DFT results

According to r²SCAN+rVV10, La4SiSbSe2 (P2/m) has a Sb 5s orbital occupancy per atom of 1.4, an occupied Sb 5s band centre relative to EF of -9.09 eV, a Sb 5p orbital occupancy per atom of 3.7, an occupied Sb 5p band centre relative to EF of -2.22 eV, a Se 4p orbital occupancy per atom of 4.6 and an occupied Se 4p band centre relative to EF of -3.99 eV. At the r2SCAN meta-GGA level, Ti2MoCo (Fm-3m) shows an elastic modulus c11 of 317 GPa, an elastic modulus c12 of 98.8 GPa and an elastic modulus c44 of 58.4 GPa. At the r2SCAN meta-GGA level, Sr3Ni4Ga2 (C2/m) shows an average net Bader charge per Sr atom of 1.27 e, an average net Bader charge per Ni atom of -0.77 e and an average net Bader charge per Ga atom of -0.36 e. According to HSE06 hybrid DFT, RbRhF5 (Imma) has a largest absolute integrated magnetization in any Rh atomic sphere of 0.59 Bohr magnetons. According to r2SCAN meta-GGA, NaAg(BF4)2 (R-3) has an E_above_hull of 22 meV per atom, an energy of cohesion of 4.77 eV per atom and a density of 3.69 g/cm^3. At the r2SCAN meta-GGA level, Sc2InS (R3m) shows a Sc 3d partial density of states at the Fermi level per eV per Sc atom of 0.71, an In 5s partial density of states at the Fermi level per eV per In atom of 0.036, an In 5p partial density of states at the Fermi level per eV per In atom of 0.22 and a S 3p partial density of states at the Fermi level per eV per S atom of 0.024. According to r2SCAN meta-GGA, Th4NpS10 (I4/m) has a me* (∥ ab) of 33 m_e and an electron effective mass along the c axis of 39 m_e. At the HSE06 hybrid DFT level, KPbB5O9 (P21/c) shows a computed smallest direct gap of 6.01 eV, a computed band gap in the presence of spin-orbit coupling of 5.42 eV and a computed direct gap Eg,dir with spin-orbit coupling included of 5.42 eV. At the r²SCAN+U level, Li2UF6 (P-31m) shows an average net Bader charge per Li atom of 0.92 e, an average net Bader charge per U atom of 2.89 e and an average net Bader charge per F atom of -0.79 e. According to r2SCAN meta-GGA, V6PtSi (Pm-3) has a N(EF) including spin-orbit coupling of 1.31 per eV per atom and a cohesive energy with SOC of 5.19 eV per atom. According to HSE06 hybrid DFT, CsB7O10(OH)2 (C2/c) has a computed smallest direct gap of 7.71 eV and a computed band gap in the presence of spin-orbit coupling of 7.69 eV. At the r2SCAN meta-GGA level, SrLaPt2As2 (P-3m1) shows an unscreened Drude plasma energy of 3.63 eV, a minimum unscreened plasma energy over polarizations of 0.57 eV, a position of the lowest plasmon resonance of 13.56 eV, a percentage of solar radiation absorbed by an opaque slab of 53 %, a luminous transmittance of a 10 nm thick film of 48 % and a spectral extent of optical hyperbolicity of 0.33 eV. At the r2SCAN meta-GGA level, Y5Te (Cm) shows a N(EF) including spin-orbit coupling of 0.67 per eV per atom. According to r²SCAN+rVV10 shifted to the HSE06 gap, Cs3NbBr7 (Cm) has a long-wavelength refractive index of 1.86, an optical dielectric constant of 3.46, a refractive index at 589 nm of 1.88, an optical birefringence (λ → ∞) of 0.051, a birefringence value (Δn) at λ = 589 nm of 0.067 and an absorption threshold for vertical transitions at α = 1 μm⁻¹ of 1.62 eV. According to r2SCAN meta-GGA, the 121Sb Mössbauer spectrum of BaCu4SbAs2 (P4/mmm) has an isomer shift (IS) at the Sb site relative to InSb of 0.71 mm/s and a quadrupolar coupling constant at the Sb nucleus of -0.18 mm/s. According to r2SCAN meta-GGA, Hf4PdAl (I422) has a first-neighbor distance r(Pd–Al) of 2.59 Å and a first-neighbor distance r(Hf–Pd) of 2.87 Å.